Computed values

HISS gives the H interstitial near the amorphous SiO2/monolayer MoS2 interface (7.7 Å into the amorphous SiO2 from interface 2, bonded to 1 O at charge +1, bonded to 1 Si at charge -1) (remark: one site in one model; a metastable level in HSE06; the same calculation in HSE06 missed its lab check) a CTL (0/-1) referenced to the VBM of single-layer MoS2 of 1.57 eV.

HISS predicts that sulfur on the oxygen site near the a-Al2O3/1L-MoS2 interface (3.6 Å into the amorphous Al2O3 from interface 1, at a site bonded to 3 Al) (remark: one site in one model; a metastable level in HSE06; not converged with the cell's size; the same calculation in HSE06 missed its lab check) has a CTL (+1/0) referenced to the VBM of single-layer MoS2 of 0.60 eV.